Simulation summary

Calculations on the reaction CoCp2 → C10H9Co* + H* (by C-H scission; CoCp2 = bis(cyclopentadienyl)cobalt) on bare Mo(110) (1.12 nm² cell, gas at 10 Pa) with transition-state theory on r2SCAN+rVV10 (remark: this method missed its lab check on sticking probabilities; crowded by its periodic images) yield a lg(k<sub>rev</sub>/s⁻¹), T = 250 °C of 3.7 and a log10 γ (γ = reaction probability per collision) at 250 °C of 0.0.
Calculations on tetrakis(dimethylamido)hafnium adsorbed on a full inhibitor layer of (3-aminopropyl)triethoxysilane (bound by APTES + H* → SiC7H18NO2* + C2H6O; 1.7 per nm²) on amorphous HfO2 with 6.7 OH per nm² (1.19 nm² cell) with transition-state theory on rev-vdW-DF2//r2SCAN+rVV10 (remark: not checked against measurements; one patch of a glass that a learned potential made; with estimated vibrations) yield an Arrhenius E<sub>des</sub> for intact molecular desorption at 250 °C of 0.68 eV, a log10 of the molecular desorption rate constant in s⁻¹ at 150 °C of 11.0 and a log10 of the molecular desorption rate constant in s⁻¹ at 250 °C of 12.6.
Calculations on the reaction [C2H5S2]* + Ru(EtCp)2 → EtCp* + [C2H5S2]Ru(EtCp)* (Ru(EtCp)2 = bis(ethylcyclopentadienyl)ruthenium) at a full inhibitor layer of 1,2-ethanedithiol (bound by ethanedithiol → C2H5S2* + ½ H2; 3.4 per nm²), less one molecule per cell, on clean (100) surface of TiN (cell footprint 1.78 nm²) with rev-vdW-DF2//r2SCAN+rVV10 (remark: not checked against measurements; other bonds change too; the reference layer relaxed to a lower form) yield a reaction energy with the products still adsorbed, referenced to the separated reactants of 0.34 eV.
With transition-state theory on ωB97M-V//r2SCAN+rVV10, we obtain for the reaction O-[C3H9Si]* + MoO2(acac)2 → O-MoO(acac)2(O[C3H9Si])* (MoO2(acac)2 = bis(acetylacetonato)dioxomolybdenum) at a full inhibitor layer of (dimethylamino)trimethylsilane (bound by SiMe3(NMe2) + H* → SiC3H9* + C2H7N; 2.7 per nm²) on amorphous Al2O3 with 7.2 OH per nm² (1.11 nm² cell, gas at 10 Pa) (remark: not checked against measurements; one patch of a glass that a learned potential made; the product can fall back, so it assumes a further step that takes 1 s; the slab has a lower form; with estimated vibrations) a lg(r<sub>net</sub> / s⁻¹) per site, competing pathways excluded, T = 150 °C of -20.1, a lg(r<sub>net</sub> / s⁻¹) per site, competing pathways excluded, T = 250 °C of -19.6 and a lg(r<sub>net</sub> / s⁻¹) per site, competing pathways excluded, T = 350 °C of -19.3.
With transition-state theory on r2SCAN+rVV10, we obtain for the reaction C3H4F3S* → C3H4F3* + S* at a full inhibitor layer of CF3C2H4SH (bound by CF3C2H4SH → C3H4SF3* + ½ H2; 6.1 per nm²) on bare (111) face of copper (cell footprint 1.48 nm²) (remark: this method missed its lab check on layers' densities and losses; a structure isn't fully relaxed; with estimated vibrations) an Arrhenius activation energy of the forward reaction at 250 °C of 1.51 eV, a log10 of the forward-reaction A-factor (in 1/s) at 250 °C of 13.0, a log10 of the forward rate constant in s⁻¹ at 250 °C of -1.5 and a base-10 logarithm of the per-site forward rate in s⁻¹ at 250 °C, assuming no reverse reaction of -1.5.
Calculations on MoO2Br2 adsorbed on a full inhibitor layer of aniline (bound by aniline → C6H6N* + ½ H2; 2.7 per nm²) on bare (110) face of tungsten (cell footprint 1.48 nm²) with r2SCAN+rVV10 (remark: not checked against measurements) yield an energy change on adsorption of the intact molecule (negative if bound) of -2.02 eV.
Calculations on the reaction Ru(tmm)(CO)3 → Ru(tmm)(CO)2* + CO (Ru(tmm)(CO)3 = tricarbonyl(trimethylenemethane)ruthenium) at a full inhibitor layer of butylphosphonic acid (bound by BuPO3H2 → PC4H10O3* + H*; 2.8 per nm²), less one molecule per cell, on wurtzite-type CoO(0001) surface with a bridging OH coverage of 5.7 nm⁻² (model of the native oxide of Co) (surface cell area 1.40 nm², p = 10 Pa) with transition-state theory on rev-vdW-DF2//r2SCAN+rVV10 (remark: not checked against measurements; an unconfirmed saddle; this method nearly closes the oxide's gap; with estimated vibrations) yield an Arrhenius E<sub>a</sub> of the reaction from the adsorbed state at 250 °C of 1.92 eV, a decadic logarithm of the rate coefficient in s⁻¹ for reaction out of the adsorbed state at 250 °C of -5.2 and a log10 γ (γ = reaction probability per collision) at 250 °C of -15.8.
With r2SCAN+rVV10, we obtain for tetrakis(dimethylamido)hafnium adsorbed on a full inhibitor layer of butylphosphonic acid (bound by BuPO3H2 + OH* → PC4H10O3* + H2O; 3.4 per nm²) on a-MoO<sub>3</sub> with 4.1 OH/nm² (Mo native oxide model) (cell footprint 1.46 nm²) (remark: its electronic state is in doubt; one patch of a glass that a learned potential made) a nearest-neighbor distance from the molecule's Hf to inhibitor O of 2.13 Å, an elevation of the precursor's Hf above the highest non-hydrogen atom of the undisturbed layer of -1.0 Å and a Bader net charge of the adsorbate of 0.84 e.
With r2SCAN+rVV10, we obtain for the reaction [C4H9S]* + MoCl5 → Cl* + [C4H9S]MoCl4 at a full inhibitor layer of butanethiol (bound by BuSH → C4H9S* + ½ H2; 5.4 per nm²) on bare (111) face of platinum (cell footprint 1.67 nm²) a Mo–S distance between the reacting atoms in the transition state of 2.28 Å, a Mo–Cl distance between the reacting atoms in the transition state of 3.15 Å and a Cl–Pt distance between the reacting atoms in the transition state of 2.44 Å.
Calculations on the reaction HfI4 → HfI3* + I* at a full inhibitor layer of acetic acid (bound by AcOH → C2H3O2* + ½ H2; 7.6 per nm²) on bare (0001) face of ruthenium (surface cell area 1.57 nm², p = 10 Pa) with transition-state theory on optB88-vdW//r2SCAN+rVV10 (remark: not checked against measurements; from a constrained structure, not a true saddle; the inhibitors move aside, over an unknown barrier; the top may be a constrained point on the way into the layer; with estimated vibrations) yield a decadic logarithm of the rate coefficient in s⁻¹ for reaction out of the adsorbed state at 250 °C of 0.4.
With transition-state theory on HSE06-D3(BJ)//r2SCAN+rVV10, we obtain for tricarbonyl(trimethylenemethane)ruthenium adsorbed on a full inhibitor layer of 1,3-diisopropylimidazol-2-ylidene (bound by IiPr + H* → C9H17N2*; 0.7 per nm²) on model SiOCH: methylated a-SiO<sub>2</sub>, 2.8 Si-CH<sub>3</sub> nm⁻², 1.4 OH nm⁻² (cell footprint 1.45 nm²) (remark: not checked against measurements; one patch of a glass that a learned potential made; the slab may have a lower form; with estimated vibrations) a log10 of the molecular desorption rate constant in s⁻¹ at 150 °C of 11.4 and a log10 of the molecular desorption rate constant in s⁻¹ at 250 °C of 12.6.
Calculations on the reaction Si-H* + Hf(OiPr)4 → Si-Hf(OiPr)3* + iPrOH (Hf(OiPr)4 = tetraisopropoxohafnium) on Si(100)-(2×1):H with one H per dimer atom (surface cell area 2.36 nm², p = 10 Pa) with transition-state theory on HSE06-D3(BJ)//r2SCAN+rVV10 (remark: r2SCAN+rVV10 missed its lab check on sticking probabilities; with estimated vibrations) yield a decadic logarithm of the rate coefficient in s⁻¹ for reaction out of the adsorbed state at 250 °C of 2.7.
Calculations on the reaction Ru(PhEt)(Et-chd·H)* + H2 → RuH(PhEt)(Et-chd·H)* + H* (with that H on an atom that held the fragment) on β-Si3N4(0001) with 6.0 OH and 6.0 NH per nm², carrying the product of O-H* + Ru(PhEt)(Et-chd) → O-Ru(PhEt)(Et-chd·H)* (surface cell area 1.50 nm², p = 10 Pa) with transition-state theory on rev-vdW-DF2//r2SCAN+rVV10 (remark: not checked against measurements; a lower path may exist; the slab has a lower form; with estimated vibrations) yield a decadic logarithm of the rate coefficient in s⁻¹ for reaction out of the adsorbed state at 250 °C of 2.6.
Calculations on (2,4-dimethylpentadienyl)(ethylcyclopentadienyl)ruthenium adsorbed on bare (0001) face of cobalt (cell footprint 0.84 nm²) with r2SCAN+rVV10 (remark: a lower, reacted state exists) yield a difference in cell dipole moment, after minus before adsorption (positive if its positive end points outward) of 0.81 e Å, a work-function shift on adsorption of -1.74 eV, a vibrational zero-point term in the adsorption energy of -0.05 eV and a harmonic adsorption entropy at 250 °C and 1 bar of -185 J/(mol K).